Computed values

the gas-phase ligand exchange Ta((CH3)3CN)(N(CH3)2)3 + SiH2Cl2 → TaH((CH3)3CN)(N(CH3)2)2 + SiHCl2N(CH3)2 | PW6B95-D3(BJ)//ωB97X-D3(BJ) (remark: not checked against measurements) | molar reaction enthalpy Δ_rH at T = 298 K: 17.6 kJ/mol
the gas-phase dissociation Zr(NHMe)(NMe2)3 → Zr(NHMe)(NMe2)2 + NMe2 | r2SCAN-D4//ωB97X-D3(BJ) (remark: not checked against measurements) | bond dissociation energy D_0: 3.47 eV
V_O–F complex near the a-SiO2/β-Ga2O3(-201) interface, β-Ga2O3, 1.0 Å from interface 1 | HISS (remark: one site in one model; shallow levels aren't counted) | stable charge across the gap of β-Ga2O3: 1 e
H-containing N_Si complex near the SiO2/Si(001) interface (model no. 2), at a depth of 3.1 Å in the Si from interface 1 | hybrid DFT (HSE06) (remark: one site in one model) | net spin magnetic moment in charge state 0: 0.00 Bohr magnetons